At the level of a mean-field microkinetic model on optB88-vdW//rev-vdW-DF2 (worse than guessing on published processes), thermal ALD of Ir on Ir(211) from Ir(hfac)(CO)2, then N2H4 (doses: 10 Pa for 2 s then 100 Pa for 10 s, with 5 s purges, hfac: hexafluoroacetylacetonate) (remark: this model missed its lab check; every site acts as a step edge in the model; the precursor already loosens a ligand as it lands; the model has no sink for the precursor's carbon, so any that stays limits growth; self-limited growth) shows a net growth per cycle (GPC) of Ir at 400 °C of 3.7 atoms/nm².